1. first intermediate in the aqueous cleavage of the Si-O bond of SiF3-OSO2OH (a cluster model of SiO2 in sulfuric acid) by H3PO4, 3 further explicit waters, etchant at 1 mol/L, associative path; at this point: adduct: ωB97M-V/SMD//B3LYP-D4 Si-O Wiberg bond order (bond to the leaving group) 0.45, intrinsic atomic orbital charge on the central Si 2.05 e, intrinsic atomic orbital charge on the leaving O -0.94 e
2. the second intermediate in the aqueous cleavage of the Si-O bond of Si(OH)3-OSiH3 (a cluster model of SiO2) by HF, 3 further explicit waters, etchant at 1 mol/L, associative path; at this point: adduct: ωB97M-V/SMD//B3LYP-D4 Si-O Wiberg bond order (bond to the leaving group) 0.38, intrinsic atomic orbital charge on the central Si 1.93 e, intrinsic atomic orbital charge on the leaving O -0.85 e, Si-F Wiberg bond order (new bond) 0.52
3. second transition state in the aqueous cleavage of the Si-O bond of SiF3-OB(OH)3⁻ (a cluster model of borosilicate glass) by HF, 3 further explicit waters, etchant at 1 mol/L, associative path; at this point: H transfer: ωB97M-V/SMD//B3LYP-D4 Si-O Wiberg bond order (bond to the leaving group) 0.64, intrinsic atomic orbital charge on the central Si 2.05 e, intrinsic atomic orbital charge on the leaving O -0.82 e
4. first transition state in the aqueous cleavage of the Si-O bond of SiF3-OSiF3 (a cluster model of SiO2) by acid hydrolysis with H3O⁺, 3 further explicit waters, etchant at 1 mol/L, associative path; at this point: Si-O forms and H transfer: ωB97M-V/SMD//B3LYP-D4 (remark: the vibrations don't confirm a saddle) Si-O Wiberg bond order (bond to the leaving group) 0.69, intrinsic atomic orbital charge on the central Si 2.12 e, intrinsic atomic orbital charge on the leaving O -1.02 e, Si-O Wiberg bond order (forming bond) 0.18
5. intermediate in the aqueous cleavage of the Si-O bond of Si(OSiH3)F2-OSiH3 (a cluster model of SiO2) by H2O2 (keeping its O-O bond), 3 further explicit waters, etchant at 1 mol/L, associative path; at this point: adduct: ωB97M-V/SMD//B3LYP-D4 Si-O Wiberg bond order (bond to the leaving group) 0.67, intrinsic atomic orbital charge on the central Si 1.96 e, intrinsic atomic orbital charge on the leaving O -1.01 e
6. third transition state in the aqueous cleavage of the Si-O bond of Si(OH)2-O in the ring Si(OH)2O(SiH2O)3 (a cluster model of SiO2) by water, 3 further explicit waters, in pure water, associative path; at this point: Si-O breaks and H transfer: ωB97M-V/SMD//B3LYP-D4 Si-O Wiberg bond order (bond to the leaving group) 0.41, intrinsic atomic orbital charge on the central Si 1.86 e, intrinsic atomic orbital charge on the leaving O -0.91 e
7. the first intermediate in the aqueous cleavage of the Si-O bond of Si(OSiH3)2Cl-OSiH3 (a cluster model of SiO2) by water (helped by H3PO4), 3 further explicit waters, etchant at 1 mol/L, associative path; at this point: adduct: ωB97M-V/SMD//B3LYP-D4 (remark: a structure keeps a stray imaginary mode) Si-O Wiberg bond order (bond to the leaving group) 0.74, intrinsic atomic orbital charge on the central Si 1.80 e, intrinsic atomic orbital charge on the leaving O -1.00 e
8. the second intermediate in the aqueous cleavage of the Si-O bond of SiF3-OSi(OH)3 (a cluster model of SiO2) by H3PO4 with H3O⁺, 3 further explicit waters, etchant at 1 mol/L, its parts already together, associative path; at this point: adduct: ωB97M-V/SMD//B3LYP-D4 Si-O Wiberg bond order (bond to the leaving group) 0.55, intrinsic atomic orbital charge on the central Si 1.96 e, intrinsic atomic orbital charge on the leaving O -1.02 e
9. second transition state for Si–O bond breaking in SiO<sub>2</sub> wet etching by aqueous H<sub>3</sub>PO<sub>4</sub> with H<sub>3</sub>O⁺ (cluster model Si(OSiH<sub>3</sub>)<sub>3</sub>-OH), 3 further explicit waters, etchant at 1 mol/L, its parts already together, associative path; at this point: Si-O breaks: ωB97M-V/SMD//B3LYP-D4 Si-O Wiberg bond order (bond to the leaving group) 0.20, intrinsic atomic orbital charge on the central Si 1.90 e, intrinsic atomic orbital charge on the leaving O -0.73 e
10. first transition state in the aqueous cleavage of the Si-O bond of Si(OH)3-OPO(OH)2 (a cluster model of phosphosilicate glass) by acid hydrolysis with H3O⁺, 3 further explicit waters, etchant at 1 mol/L, associative path; at this point: Si-O forms: ωB97M-V/SMD//B3LYP-D4 Si-O Wiberg bond order (bond to the leaving group) 0.60, intrinsic atomic orbital charge on the central Si 1.92 e, intrinsic atomic orbital charge on the leaving O -0.97 e, Si-O Wiberg bond order (forming bond) 0.17
11. the second intermediate in the aqueous cleavage of the Si-O bond of Si((CH2)3NH2)(OH)2-OSiH3 (a cluster model of a low-k film or a silane's monolayer) by HF with H3O⁺, 3 further explicit waters, etchant at 1 mol/L, its parts already together, associative path; at this point: adduct: ωB97M-V/SMD//B3LYP-D4 Si-O Wiberg bond order (bond to the leaving group) 0.27, intrinsic atomic orbital charge on the central Si 1.84 e, intrinsic atomic orbital charge on the leaving O -0.85 e, Si-F Wiberg bond order (new bond) 0.54
12. transition state 1 of the Si(OH)<sub>2</sub>F-OSi(OH)<sub>3</sub> + H<sub>2</sub>PO<sub>4</sub>⁻ reaction in water (Si–O scission, cluster model of SiO<sub>2</sub>), 3 further explicit waters, etchant at 1 mol/L, associative path; at this point: Si-O forms: ωB97M-V/SMD//B3LYP-D4 Si-O Wiberg bond order (bond to the leaving group) 0.71, intrinsic atomic orbital charge on the central Si 1.96 e, intrinsic atomic orbital charge on the leaving O -1.03 e, Si-O Wiberg bond order (forming bond) 0.21
13. intermediate in the aqueous cleavage of the Si-O bond of SiF2-O in the ring SiF2O(SiH2O) (a cluster model of strained SiO2) by OH⁻, 3 further explicit waters, etchant at 1 mol/L, associative path; at this point: adduct: ωB97M-V/SMD//B3LYP-D4 Si-O Wiberg bond order (bond to the leaving group) 0.65, intrinsic atomic orbital charge on the central Si 1.95 e, intrinsic atomic orbital charge on the leaving O -1.05 e
14. first intermediate in the aqueous cleavage of the Si-O bond of Si(NHSiH3)(OSiH3)(OH)-OSiH3 (a cluster model of silicon oxynitride) by acid hydrolysis with H3O⁺, 3 further explicit waters, etchant at 1 mol/L, associative path; at this point: adduct: ωB97M-V/SMD//B3LYP-D4 Si-O Wiberg bond order (bond to the leaving group) 0.70, intrinsic atomic orbital charge on the central Si 1.86 e, intrinsic atomic orbital charge on the leaving O -1.01 e
15. second transition state in the aqueous cleavage of the Si-O bond of Si(CH3)-O at a corner of the cage Si4O6, whose other corners bear H (a cluster model of a low-k organosilicate) by HF with H3O⁺, 3 further explicit waters, etchant at 1 mol/L, its parts already together, associative path; at this point: Si-O breaks and 2 H transfers: ωB97M-V/SMD//B3LYP-D4 Si-O Wiberg bond order (bond to the leaving group) 0.42, intrinsic atomic orbital charge on the central Si 1.79 e, intrinsic atomic orbital charge on the leaving O -1.02 e
16. second TS of HF-promoted hydrolytic Si–O bond scission in aqueous Si(OH)<sub>2</sub>F-OSiH<sub>3</sub> (a molecular model of SiO<sub>2</sub>), 3 further explicit waters, etchant at 1 mol/L, associative path; at this point: H transfer: ωB97M-V/SMD//B3LYP-D4 Si-O Wiberg bond order (bond to the leaving group) 0.43, intrinsic atomic orbital charge on the central Si 1.92 e, intrinsic atomic orbital charge on the leaving O -0.89 e
17. the intermediate in the aqueous cleavage of the Si-O bond of Si(OH)3-OSiF3 (a cluster model of SiO2) by HF2⁻, 3 further explicit waters, etchant at 1 mol/L, associative path; at this point: adduct: ωB97M-V/SMD//B3LYP-D4 Si-O Wiberg bond order (bond to the leaving group) 0.49, intrinsic atomic orbital charge on the central Si 1.92 e, intrinsic atomic orbital charge on the leaving O -1.04 e, Si-F Wiberg bond order (new bond) 0.49
18. second intermediate in the aqueous cleavage of the Si-O bond of Si(OH)2F-OSi(OH)3 (a cluster model of SiO2) by water (helped by acetic acid), 3 further explicit waters, etchant at 1 mol/L, associative path; at this point: adduct: ωB97M-V/SMD//B3LYP-D4 Si-O Wiberg bond order (bond to the leaving group) 0.38, intrinsic atomic orbital charge on the central Si 1.94 e, intrinsic atomic orbital charge on the leaving O -0.85 e
19. second transition state in the aqueous cleavage of the Si-O bond of Si(OH)2-O in the ring Si(OH)2O(SiH2O)3 (a cluster model of SiO2) by HF2⁻, 3 further explicit waters, etchant at 1 mol/L, associative path; at this point: Si-O breaks and H transfer: ωB97M-V/SMD//B3LYP-D4 Si-O Wiberg bond order (bond to the leaving group) 0.38, intrinsic atomic orbital charge on the central Si 1.91 e, intrinsic atomic orbital charge on the leaving O -0.92 e
20. fourth transition state in the aqueous cleavage of the Si-O bond of SiF3-OAs(OH)2 (a cluster model of arsenic-doped oxide) by HF with H3O⁺, 3 further explicit waters, etchant at 1 mol/L, its parts already together, associative path; at this point: Si-O breaks: ωB97M-V/SMD//B3LYP-D4 Si-O Wiberg bond order (bond to the leaving group) 0.05, intrinsic atomic orbital charge on the central Si 2.07 e, intrinsic atomic orbital charge on the leaving O -0.77 e
21. the second transition state in the aqueous cleavage of the Si-O bond of Si(OSiH3)(OH)F-OSiH3 (a cluster model of SiO2) by H3PO4, 3 further explicit waters, etchant at 1 mol/L, associative path; at this point: H transfer: ωB97M-V/SMD//B3LYP-D4 Si-O Wiberg bond order (bond to the leaving group) 0.47, intrinsic atomic orbital charge on the central Si 1.92 e, intrinsic atomic orbital charge on the leaving O -0.92 e
22. the third intermediate in the aqueous cleavage of the Si-O bond of Si(OSiH3)F2-OSiH3 (a cluster model of SiO2) by H2F3⁻, 3 further explicit waters, etchant at 1 mol/L, associative path; at this point: adduct: ωB97M-V/SMD//B3LYP-D4 Si-O Wiberg bond order (bond to the leaving group) 0.38, intrinsic atomic orbital charge on the central Si 1.96 e, intrinsic atomic orbital charge on the leaving O -0.85 e
23. the third transition state in the aqueous cleavage of the Si-O bond of SiF3-OSiH3 (a cluster model of SiO2) by water (helped by H3PO4), 3 further explicit waters, etchant at 1 mol/L, associative path; at this point: H transfer: ωB97M-V/SMD//B3LYP-D4 Si-O Wiberg bond order (bond to the leaving group) 0.46, intrinsic atomic orbital charge on the central Si 2.02 e, intrinsic atomic orbital charge on the leaving O -0.92 e
24. the second transition state in the aqueous cleavage of the Si-O bond of SiF3-OSO2OH (a cluster model of SiO2 in sulfuric acid) by HF2⁻, 3 further explicit waters, etchant at 1 mol/L, associative path; at this point: Si-O forms: ωB97M-V/SMD//B3LYP-D4 Si-O Wiberg bond order (bond to the leaving group) 0.59, intrinsic atomic orbital charge on the central Si 2.04 e, intrinsic atomic orbital charge on the leaving O -0.95 e, Si-O Wiberg bond order (forming bond) 0.07
25. the first transition state in the aqueous cleavage of the Si-O bond of Si(OH)3-OH by NH3, 3 further explicit waters, etchant at 1 mol/L, associative path; at this point: Si-N forms: ωB97M-V/SMD//B3LYP-D4 Si-O Wiberg bond order (bond to the leaving group) 0.68, intrinsic atomic orbital charge on the central Si 1.90 e, intrinsic atomic orbital charge on the leaving O -0.94 e, Si-N Wiberg bond order (forming bond) 0.20
26. the intermediate in the aqueous cleavage of the Si-O bond of Si(OH)2F-OSi(OH)3 (a cluster model of SiO2) by H2PO4⁻, 3 further explicit waters, etchant at 1 mol/L, associative path; at this point: adduct: ωB97M-V/SMD//B3LYP-D4 Si-O Wiberg bond order (bond to the leaving group) 0.67, intrinsic atomic orbital charge on the central Si 1.92 e, intrinsic atomic orbital charge on the leaving O -1.02 e
27. the first intermediate in the aqueous cleavage of the Si-O bond of Si(OSiH3)2F-OSiH3 (a cluster model of SiO2) by HF2⁻, 3 further explicit waters, etchant at 1 mol/L, associative path; at this point: adduct: ωB97M-V/SMD//B3LYP-D4 Si-O Wiberg bond order (bond to the leaving group) 0.66, intrinsic atomic orbital charge on the central Si 1.93 e, intrinsic atomic orbital charge on the leaving O -1.00 e
28. fourth intermediate in the aqueous cleavage of the Si-O bond of Si(OSiH3)F2-OSiH3 (a cluster model of SiO2) by water (helped by NH4⁺), 3 further explicit waters, etchant at 1 mol/L, associative path; at this point: adduct: ωB97M-V/SMD//B3LYP-D4 Si-O Wiberg bond order (bond to the leaving group) 0.37, intrinsic atomic orbital charge on the central Si 1.98 e, intrinsic atomic orbital charge on the leaving O -0.85 e
29. first intermediate in the aqueous cleavage of the Si-O bond of Si(OH)3-OB(OH)2 (a cluster model of borosilicate glass) by HF, 3 further explicit waters, etchant at 1 mol/L, associative path; at this point: adduct: ωB97M-V/SMD//B3LYP-D4 Si-O Wiberg bond order (bond to the leaving group) 0.53, intrinsic atomic orbital charge on the central Si 1.92 e, intrinsic atomic orbital charge on the leaving O -0.88 e, Si-F Wiberg bond order (new bond) 0.48
30. the fourth transition state in the aqueous cleavage of the Si-O bond of Si(CH2Cl)(OH)2-OSiH3 (a cluster model of a low-k film or a silane's monolayer) by HF with H3O⁺, 3 further explicit waters, etchant at 1 mol/L, its parts already together, associative path; at this point: Si-O breaks: ωB97M-V/SMD//B3LYP-D4 (remark: the vibrations don't confirm a saddle) Si-O Wiberg bond order (bond to the leaving group) 0.11, intrinsic atomic orbital charge on the central Si 1.89 e, intrinsic atomic orbital charge on the leaving O -0.89 e
31. second TS of NH<sub>3</sub>-promoted hydrolytic Si–O bond scission in aqueous Si(OH)F<sub>2</sub>-OSiH<sub>3</sub> (a molecular model of SiO<sub>2</sub>), 3 further explicit waters, etchant at 1 mol/L, associative path; at this point: Si-O breaks: ωB97M-V/SMD//B3LYP-D4 Si-O Wiberg bond order (bond to the leaving group) 0.14, intrinsic atomic orbital charge on the central Si 2.01 e, intrinsic atomic orbital charge on the leaving O -1.03 e
32. first transition state in the aqueous cleavage of the Si-O bond of Si(CH3)2(OH)-OSiH3 (a cluster model of a low-k organosilicate) by acid hydrolysis with H3O⁺, 3 further explicit waters, etchant at 1 mol/L, associative path; at this point: Si-O forms and H transfer: ωB97M-V/SMD//B3LYP-D4 Si-O Wiberg bond order (bond to the leaving group) 0.47, intrinsic atomic orbital charge on the central Si 1.65 e, intrinsic atomic orbital charge on the leaving O -0.86 e, Si-O Wiberg bond order (forming bond) 0.23